DFT results

1. surface-bound CO on silicon-terminated Mo3Si(110): r2SCAN+rVV10//rev-vdW-DF2 (remark: the same calculation in rev-vdW-DF2 missed its lab check on binding energies) adsorption Gibbs free energy ΔG_ads(T, p) at T = 200 °C and p = 10 Pa, harmonic approximation -0.56 eV, adsorption Gibbs free energy ΔG_ads(T, p) at T = 300 °C and p = 10 Pa, harmonic approximation -0.33 eV, adsorption Gibbs free energy ΔG_ads(T, p) at T = 400 °C and p = 10 Pa, harmonic approximation -0.11 eV
2. HfO2/SiO2 gate stack on Si(110), Hf atom (bonded to 7 O at 2.03 to 2.51 Å; 4.1 Å into the amorphous HfO2 from the SiO2/HfO2 interface nearest the channel's upper face) in a stack: PBEsol ΔSCF on HSE06 geometries (remark: atoms' shifts narrowly missed their lab check; one small model of the interface; a final state kept from drawing electrons into an empty level; the frozen core made Hf's shifts 21% too large in test molecules) Hf 4f core-electron binding energy shift (ΔCEBE), with the a-HfO2 interior average set to zero 0.01 eV, Hf 4f XPS shift (initial-state part, referenced to the average peak position inside the amorphous HfO2 film) 0.04 eV, screening contribution to the Hf 4f binding energy shift relative to the average in the amorphous HfO2 interior -0.03 eV